## Ag(111) surface carrying 6.9 adsorbed sulfur atoms per nm², with no termination before adsorption, 0.86 nm² cell
r2SCAN+rVV10 results
remark: a rebuilt layer, which a real surface needn't reach; from a provisional projection
average ICOHP of the intact Ag–Ag back bonds before surface modification, for a lifted surface Ag that binds 2 added S: -0.67 eV
post-modification mean ICOHP of intact back-bonds to Ag, for lifted surface Ag bonded to 2 added S: -0.34 eV